{"compound": "dissociation of adsorbed SiH2F2 into SiHF2* and H* on Si-terminated t-MoSi2(112) (tetragonal)", "method": "optB88-vdW//rev-vdW-DF2", "remark": "not checked against measurements", "reaction energy with each species adsorbed separately [eV]": -1.01}